With r2SCAN meta-GGA, we obtain for Ir2OsMo (P2/m, no. 10) an atomic volume of 14.4 A^3/atom.

Calculations on InLiF4 (Pbcn, no. 60) with r2SCAN+rVV10 yield a theoretical density of 4.82 g/cc, an energy above the convex hull of competing phases of 9 meV/atom and a cohesive energy E_c of 4.29 eV/atom.

Calculations on Al3IrTa2 (Cmcm, no. 63) with r2SCAN meta-GGA yield a compression modulus of 202 GPa.

Calculations on a (001)-oriented surface of Zr2SiAsSe2 (P-4m2, no. 115) (slab: large) with RPBE yield a ΔE_ads(CO) at the RPBE level of -0.06 eV.

With r2SCAN0, we obtain for BeCa15O16 (F-43m, no. 216) an atomic volume of 12.5 A^3/atom.

Calculations on (NH4)2Cd(NH3)2(C2O4)Cl2 (P2/c, no. 13) with r2SCAN+rVV10 yield an enthalpy of formation of -0.78 eV/atom.

Calculations on Zn5In4Ga4S17 (I-4) with r2SCAN+rVV10 yield a total magnetic moment per atom of 0.00 μB per atom.

Calculations on CdMgAgTlSe4 (I-4, no. 82) with r2SCAN meta-GGA yield an enthalpy of formation of -0.67 eV/atom.

Calculations on Ti7Mn3Mg3LiN14 (P1, no. 1) with r2SCAN meta-GGA yield a largest atomic magnetic moment of 3.83 μB, a saturation magnetisation μ_0M_s of 0.00 T, a magnitude of the spin polarization at the Fermi level of 0.00 % and a ferromagnetic stabilization energy relative to the lowest competing magnetic order of -25 meV per magnetic atom.

With r2SCAN+rVV10, we obtain for CuHg32Be6SbSe40 (P2) (no spin) an atomic volume of 26.5 A^3/atom.

Calculations on KPd2 (P63/mmc) with r2SCAN meta-GGA yield a shear modulus μ of 31 GPa and an elastic modulus of 82 GPa.

With HSEsol, we obtain for ordered MgTe0.5Se0.5 (R3m, no. 160) an enthalpy of formation of -1.19 eV/atom.

With r2SCAN meta-GGA, we obtain for a (11-1)-oriented surface of ordered Hf0.5Ti0.5O2 (P2/c, no. 13) a VBM depth below vacuum of 7.52 eV.

Calculations on TaScC (F-43m, no. 216) with r2SCAN meta-GGA yield a shear modulus μ of 72.3 GPa and an elastic modulus of 185 GPa.

With r2SCAN+rVV10, we obtain for Cs3RbLi3Te3 (P4/nmm) an atomic volume of 39.6 A^3/atom.

With r2SCAN meta-GGA, we obtain for La2InO2 (I4/mmm) a theoretical density of 5.93 g/cc, an energy above the convex hull of competing phases of 20 meV/atom and a cohesive energy E_c of 5.85 eV/atom.

With DFT (PBEsol), we obtain for Nb2Ti2C3As (P63/mmc, no. 194) a shear modulus μ of 142 GPa and an elastic modulus of 356 GPa.

Calculations on Al2Ti2N (P-3m1, no. 164) with DFT (PBEsol) yield an atomic volume of 13.5 A^3/atom.

Calculations on Nb6Mg3O11 (P-3m1, no. 164) with r2SCAN meta-GGA yield an electronic dielectric permittivity ε_el (r2SCAN meta-GGA) of 6.83.

With r2SCAN+rVV10, averaged at 300 K, we obtain for In2Mo3O12 (R-3c) a direction-averaged hole mass of 8.39 m_e.

With HSE06 hybrid DFT, we obtain for orthorhombic dicesium molybdate a calculated band gap of 6.17 eV.

With r2SCAN meta-GGA, we obtain for Al3Pt17Fe10 (P2/m, no. 10) an atomic volume of 14.3 A^3/atom.

With r2SCAN meta-GGA, we obtain for Ti4TaW5N10 (Cm) an enthalpy of formation of -1.12 eV/atom.

With r2SCAN meta-GGA, we obtain for Ta2Au2C (P-3m1) a shear modulus μ of 58 GPa and an elastic modulus of 158 GPa.

With r2SCAN meta-GGA, we obtain for W3TiLiSi8N16 (R3m, no. 160) an enthalpy of formation of -1.14 eV/atom.

With r2SCAN meta-GGA, we obtain for ordered Hf0.125Ti0.875O2 (P-42m, no. 111) a total magnetic moment per atom of 0.00 μB per atom.

With r2SCAN meta-GGA, we obtain for ordered HfRu2Sn0.5Ge0.5 (P4/mmm, no. 123) an enthalpy of formation of -0.68 eV/atom.

With r2SCAN meta-GGA, we obtain for VGaNa4N4 (I222, no. 23) a theoretical density of 3.31 g/cc and a cohesive energy E_c of 3.64 eV/atom.

With r2SCAN meta-GGA, we obtain for Rh2Sr3O9 (R-3c, no. 167) a largest atomic magnetic moment of 1.02 μB, a saturation magnetisation μ_0M_s of 0.00 T and a ferromagnetic stabilization energy relative to the lowest competing magnetic order of -86 meV per magnetic atom.

Calculations on the (111) surface of Fe3Ge (Pm-3m) with r2SCAN meta-GGA yield a work function φ of 4.65 eV.

Calculations on ZrRaO3 (Pm-3m, no. 221) with r2SCAN+rVV10 yield a compression modulus of 165 GPa.

Calculations on PtK3O4 (I4/mmm, no. 139) with r2SCAN meta-GGA yield a total magnetic moment per atom of 0.00 μB per atom.